DFT results

- InBNAs (space group R3m): DFT-LDA mean atomic volume 14 Å3/atom
- CdPtAgAu5 (space group Immm): PET-OMAD-S (machine-learned potential) mean atomic volume 17 Å3/atom
- Mg4LaY (space group F-43m), -4.5% (110) biaxial strain: HSE06 hybrid DFT mean atomic volume 26 Å3/atom
- Be2Zn3Se4Te (space group R3m): DFT (PBEsol) mean atomic volume 21 Å3/atom